According to HSE06, AgCuCo<sub>2</sub>O<sub>4</sub> (silver copper cobalt oxide) (P-6m2) has a calculated electronic band gap of 2.18 eV.